## CH<sub>2</sub>NH(ads) → CHNH(ads) + H(ads) on NiAl(110) with mixed Al/Ni termination
harmonic transition-state theory on optB88-vdW//rev-vdW-DF2 results
remark: the same calculation in rev-vdW-DF2 missed its lab check on barriers
log10 of the forward rate constant in s⁻¹ (200 °C): 8.0
log10 of the forward rate constant in s⁻¹ (300 °C): 9.0
log10 of the forward rate constant in s⁻¹ (400 °C): 9.6
log10 of the backward rate constant in s⁻¹ (300 °C, per site at unit coverages): 8.3
log10 of the reaction probability per collision from the gas (300 °C): 0.0

## antipolar o-ZrO<sub>2</sub> (010) film (Pbca, freestanding, 6 cation layers thick), indices w.r.t. 10.1×5.3×5.1 Å cell, O swapped for 2 F on both sides, 2× per side per 51 Å²
r²SCAN+rVV10 results
remark: the same calculation in HSE06 missed its lab check; the k-mesh can miss a band edge
ionisation energy (from the bulk band edge, mean of both faces): 8.32 eV

## a (001) superlattice of perovskite SrTiO3 and SrZrO3, 1 and 1 cation planes in turn, stress-free, space group Pc, pseudocubic axes a ≤ b, single domain at 0 K and fixed strain
PBEsol results
remark: the same calculation in r2SCAN+rVV10 missed its lab check; the cell is polar, so this may be a frozen ferroelectric's response; omits the quantum motion that keeps real SrTiO3 non-polar
mean static permittivity: 49.7
static permittivity normal to the layers: 57.4
static permittivity along a: 45.9
static permittivity along b: 45.9
static permittivity along c: 57.4

## Σ11 (77-1)/(-5-57)[1-10] asymmetric tilt grain boundary in diamond-cubic C
r2SCAN results
remark: not checked against measurements; a lower structure may exist
work of separation: 6.84 J/m²